Simulation summary

Task: estimate the WC result for La5AuSn2 [Pbam].
Answer: density of states within about 0.4 eV of the Fermi level 1.046 states/eV per atom

Task: estimate the PBEsol result for LaGa₂ [Cmmm] (ε_biaxial = -2.4%, strain plane (112̄0)).
Answer: density of states within about 0.4 eV of the Fermi level 0.656 states/eV per atom

Task: estimate the PBEsol result for In(Sn) (next to 3 Mg and 6 Yb) in YbMgSn [P31m] (1/9 substitution).
Answer: calculated gap between filled and empty levels 0.000 eV

Task: estimate the PET-OMat-S (machine-learned potential) result for Ca₂Cu₂Si [C2/c].
Answer: shear modulus (Hill average) 28.10 GPa, Young's modulus (Hill average) 72.31 GPa, Poisson's ratio (Hill average) 0.286, longitudinal speed of sound in a polycrystal 4.878 km/s, transverse speed of sound in a polycrystal 2.669 km/s and elastic Debye temperature 327.4 K

Q: What does PBEsol give for the (110) surface of Nb3W2Mo [P4mm] (6.8 Å film)?
A: The work function is 4.69 eV.

Q: What does HSE06 give for ordered In₀.₅Al₀.₅Se [I4/mcm] (remark: doubtful: it includes the strain energy of another functional's geometry)?
A: The formation energy is -0.81 eV per atom.

Q: What does r2SCAN give for Bi substituting for Ge (5-fold site) in ZrNi2Ge3 [I4/mmm] (1 in 12)?
A: The density of states within about 0.4 eV of the Fermi level is 0.410 states/eV per atom.

Q: What does r²SCAN+SOC give for a (010)-oriented NbPtGe surface [Pnma] (slab thickness = 5.9 Å)?
A: The density of states within about 0.2 eV of the Fermi level is 0.706 states/eV per atom.

Task: estimate the LDA result for Cl(B) in CrB-type niobium monoboride (1/14 substitution).
Answer: density of states within about 0.4 eV of the Fermi level 0.366 states/eV per atom

Task: estimate the MS-PBEl result for neutral Agᵢ in Ag₂GeTe₃ [Cm] (30-atom supercell).
Answer: density of states within about 0.4 eV of the Fermi level 0.239 states/eV per atom

Task: estimate the HSE06 result for Pb(Ta) in ordered Ta₀.₄Nb₀.₆Ru [P2/m] (1/6 substitution) (remark: doubtful: the cell isn't fully relaxed).
Answer: density of states within about 0.4 eV of the Fermi level 0.394 states/eV per atom

Task: estimate the r2SCAN result for Ga(Si) in PtSi₂ [Pnnm] (1/16 substitution).
Answer: density of states within about 0.4 eV of the Fermi level 0.323 states/eV per atom

Q: What does PBEsol give for a sheet of MgBi2Te4?
A: The calculated widest gap near the Fermi level is 1.105 eV and the calculated gap between filled and empty levels is 1.105 eV.

Task: estimate the r²SCAN-L result for Mg substituting for Ga (site 1 of 2) in In3GaO6 [R-3] (1 in 4) (remark: doubtful: it includes the strain energy of another functional's geometry).
Answer: substitution energy 0.25 eV

Task: estimate the HISS result for a (100)-oriented Pd₄Au₅ surface [I4/mmm] (slab thickness = 8.5 Å) (remark: doubtful).
Answer: work function 5.15 eV

Q: What does HSE06 give for the (11-20) surface of BeCd4SSe4 [R3m] (6.2 Å film)?
A: The calculated smallest direct gap is 2.536 eV.

Task: estimate the optPBE-vdW result for Fe₄Co₃ [I4/mmm] (remark: doubtful: it includes the strain energy of another functional's geometry).
Answer: formation energy -0.04 eV per atom

Q: What does r2SCAN give for Zn substituting for Ni (6-fold site) in GdNi7O12 [Im-3] (1 in 14)?
A: The density of states within about 0.4 eV of the Fermi level is 0.282 states/eV per atom, the spin polarisation near the Fermi level is -5.58 %, the net spin moment of the cell is 25.91 μB and the largest spin moment on one atom is 6.754 μB.

Q: What does r2SCAN give for a (111)-oriented fluorite-type neptunium dihydride surface (slab thickness = 8.9 Å) (remark: not the ground state)?
A: The surface energy is 0.63 J/m².

Task: estimate the PBEsol result for a (100)-oriented RbNa₂AuO₂ surface [Pnnm] (slab thickness = 11.2 Å).
Answer: surface energy 0.57 J/m²

Task: estimate the r2SCAN result for Sn(P) in ordered AlP₀.₁₂₅As₀.₇₅Sb₀.₁₂₅ [Pmm2] (1/4 substitution).
Answer: lattice constant a 8.131 Å, lattice constant b 8.055 Å, lattice constant c 5.764 Å, mean distance from the doped site to its 4 nearest neighbours 2.626 Å and change in volume per atom 1.181 %

Q: What does r2SCAN give for Cd substituting for Mg in MgRhZn [I4mm] (1 in 9)?
A: The lattice constant a is 3.124 Å, the lattice constant c is 9.223 Å, the mean distance from the doped site to its 14 nearest neighbours is 2.922 Å and the change in volume per atom is 0.690 %.

Task: estimate the PET-MAD-S 1.6 (machine-learned potential) result for a (112̄0)-oriented ScNbC₂ surface [P6₃/mmc] (slab thickness = 4.8 Å).
Answer: surface energy 2.79 J/m²

Task: estimate the EV93 result for neutral V(Bi) in LiSc₂BiO₆ [R3] (40-atom supercell).
Answer: net spin moment of the cell 5 μB and largest spin moment on one atom 0.618 μB